Calculated properties

α-Si3N4, Sb substituting for Si (Sb_Si), 6c Wyckoff site, 4 N neighbors, mean distance 1.74 Å by r²SCAN → QTAIM charge of the Sb atom with the defect in the +1 charge state 2.60 e, QTAIM charge of the Sb atom with the defect in the -1 charge state 1.71 e, QTAIM charge of the Sb atom with the defect in the -2 charge state 1.23 e, QTAIM charge of the Sb atom with the defect in the -3 charge state 0.71 e
2H-MoTe2, Sb substituting for Mo (Sb_Mo) by r2SCAN+rVV10 → QTAIM charge of the Sb atom with the defect in the +1 charge state 0.40 e, QTAIM charge of the Sb atom with the defect in the 0 charge state 0.44 e, QTAIM charge of the Sb atom with the defect in the -2 charge state 0.54 e
yttrium aluminum garnet (Y3Al5O12), Sb substituting for Y (Sb_Y) by r²SCAN → QTAIM charge of the Sb atom with the defect in the +2 charge state 2.91 e, QTAIM charge of the Sb atom with the defect in the +1 charge state 2.38 e, QTAIM charge of the Sb atom with the defect in the 0 charge state 1.97 e
2H-WSe2, Sb substituting for W (Sb_W) by r2SCAN+rVV10 → QTAIM charge of the Sb atom with the defect in the 0 charge state 1.09 e, QTAIM charge of the Sb atom with the defect in the -1 charge state 1.09 e, QTAIM charge of the Sb atom with the defect in the -2 charge state 1.05 e